{"compound": "V_As near the Al2O3/As-terminated GaAs(001) interface", "system": "9.4 Å into the GaAs from interface 1, the upper As-terminated (001) face of GaAs against Al2O3, at a site bonded to 4 Ga", "method": "HSE", "remark": "one site in one model; a metastable level; the defect moves or rebonds away from this site; not converged with the cell's size; this method missed its lab check", "(-2/-3) charge transition level above the VBM of amorphous Al2O3 [eV]": 4.61, "thermodynamic transition level (-2/-3), energy below the conduction band minimum of amorphous Al2O3 [eV]": 0.83}